DFT results

With r2SCAN meta-GGA, we obtain for Ag4Zn (space group I4/mmm, No. 139) an electrons per atom (filled shells, Ag 4d) of 9.9, a band centre from the Fermi level (filled shells, Ag 4d) of -4.94 eV, an electrons per atom (filled shells, Zn 3d) of 10 and a band centre from the Fermi level (filled shells, Zn 3d) of -7.82 eV.

With r2SCAN meta-GGA, we obtain for Y2Mo3Ge4 (space group P21/c) an electrons per atom (filled shells, Ge 4p) of 2.8 and a band centre from the Fermi level (filled shells, Ge 4p) of -3.50 eV.

With r2SCAN meta-GGA, we obtain for Li2AgPO4 (space group I-42m, No. 121) an electrons per atom (filled shells, Ag 4d) of 9.9, a band centre from the valence band top (filled shells, Ag 4d) of -1.78 eV, an electrons per atom (filled shells, P 3p) of 1.1, a band centre from the valence band top (filled shells, P 3p) of -6.22 eV, an electrons per atom (filled shells, O 2p) of 5.1 and a band centre from the valence band top (filled shells, O 2p) of -3.99 eV.

With r2SCAN meta-GGA, we obtain for NbAgAu (space group P4/nmm) an electrons per atom (filled shells, Nb 4d) of 4.3, a band centre from the Fermi level (filled shells, Nb 4d) of -2.02 eV, an electrons per atom (filled shells, Ag 4d) of 9.9, a band centre from the Fermi level (filled shells, Ag 4d) of -4.59 eV, an electrons per atom (filled shells, Au 5d) of 9.6 and a band centre from the Fermi level (filled shells, Au 5d) of -4.94 eV.